Simulation summary

| Formula | Space group | Case | Functional | Remark | Result |
|---|---|---|---|---|---|
| InAgSe2 | R-3m | CB electrons | r²SCAN + SOC | The undoped crystal's own electrons and holes change the coefficient by 10 μV/K or more up to 10²⁰ per cm³ at 300 K, up to 10²⁰ at 600 K and up to 10²⁰ at 900 K, and the second set's often at heavier doping and lower temperature too. Those values, of which some even have their sign reversed, hang on the overlap, and on giving electrons and holes the same relaxation time. r2SCAN can close a real gap. HSE06 gives these bands a gap of 0.15 eV | Seebeck coefficient at 300 K (doping 1e+18 per cm³) 33 μV/K; Seebeck coefficient at 300 K (doping 1e+19 per cm³) 31 μV/K; Seebeck coefficient at 300 K (doping 1e+20 per cm³) 8 μV/K; Seebeck coefficient at 300 K (doping 1e+21 per cm³) -20 μV/K |
| Al4CdO7 | C2/c | 600 K | DFT-r2SCAN | - | lattice thermal conductivity 4.6 W/(m K); isotopically pure lattice thermal conductivity 4.6 W/(m K); lattice thermal conductivity in 100 nm grains 3.6 W/(m K); lattice thermal diffusivity 1.5 mm²/s; isochoric heat capacity 3.01 MJ/(m³ K); heat capacity weighted anharmonic linewidth percent of frequency 2.6 |
| Sn2PtFeTa2 | I-42d | - | DFT-r2SCAN | - | strongest infrared line 280 cm-1; strongest infrared line's intensity 1364 km/mol; total infrared intensity 3848 km/mol; highest polar longitudinal frequency 318 cm-1 |
| BaGe2O5 | Cmce | - | DFT-r2SCAN | - | rms displacement at 298 K (Ba, a) 0.069 Å; rms displacement at 298 K (Ba, b) 0.072 Å; rms displacement at 298 K (Ba, c) 0.096 Å; rms displacement at 298 K (Ge, a) 0.059 Å; rms displacement at 298 K (Ge, b) 0.060 Å; rms displacement at 298 K (Ge, c) 0.067 Å |
| VPb2O2F5 | P-1 | CB electrons | HSE06 + SOC | - | Seebeck coefficient at 900 K (doping 1e+18 per cm³) -780 μV/K; Seebeck coefficient at 900 K (doping 1e+19 per cm³) -582 μV/K; Seebeck coefficient at 900 K (doping 1e+20 per cm³) -383 μV/K; Seebeck coefficient at 900 K (doping 1e+21 per cm³) -185 μV/K |
| InGa2As3 | Cc | at 600 K | r²SCAN+rVV10 | - | frequency below which heat is carried in 100 nm grains (50%) 56 cm-1; frequency below which heat is carried in 100 nm grains (90%) 137 cm-1 |
| V3TaSnO12 | R3c | - | DFT-r2SCAN | - | static dielectric constant 15.4 |
| VMn2S4 | P-1 | 300 K | DFT-r2SCAN | metallic, and in good metals electrons carry most of the heat; the lattice part leaves out scattering by electrons, so may be too high | lattice thermal conductivity 7.2 W/(m K); isotopically pure lattice thermal conductivity 7.2 W/(m K); lattice thermal conductivity in 100 nm grains 4.3 W/(m K); lattice thermal diffusivity 3.4 mm²/s; isochoric heat capacity 2.14 MJ/(m³ K); heat capacity weighted anharmonic linewidth percent of frequency 1.6 |
| Sr3Ge2N2 | P21/m | CB electrons | HSE06 + SOC | - | Seebeck coefficient at 300 K (doping 1e+18 per cm³) -3 μV/K; Seebeck coefficient at 300 K (doping 1e+19 per cm³) -3 μV/K; Seebeck coefficient at 300 K (doping 1e+20 per cm³) -2 μV/K; Seebeck coefficient at 300 K (doping 1e+21 per cm³) -2 μV/K |
| CrBaTeO6 | C2 | - | r²SCAN and HSE06 | - | highest polar longitudinal frequency 741 cm-1 |
| La2GeO7C | P-1 | - | DFT-r2SCAN | - | highest phonon frequency 1517 cm-1; highest longitudinal phonon frequency at gamma 1517 cm-1; mean phonon frequency 432 cm-1; Debye temperature of the mean phonon frequency 828 K; widest phonon gap 279 cm-1; zero point energy 80.3 meV/atom |
| Rh4SmB4 | P42/nmc | - | DFT-r2SCAN | - | highest phonon frequency 735 cm-1; mean phonon frequency 286 cm-1; Debye temperature of the mean phonon frequency 549 K; widest phonon gap 151 cm-1; zero point energy 53.2 meV/atom; isochoric specific heat at 298 K 0.308 J/(g K) |